Simulation summary

Rh substituted at the Ru position in non-crystalline Ru₄₆W₂₈N₂₆, arithmetic mean over sites; PBEsol on r2SCAN geometries (remark: not checked against measurements; a learned potential made the glass; only 2 sites gave a value); substitution energy relative to bulk Rh and bulk Ru -0.03 eV